Computed values

Ba2NiPoO6 [C2/m] | DFT-HSE06 | largest magnitude of the magnetisation integrated over one Ni-centred atomic sphere 1.67 Bohr magnetons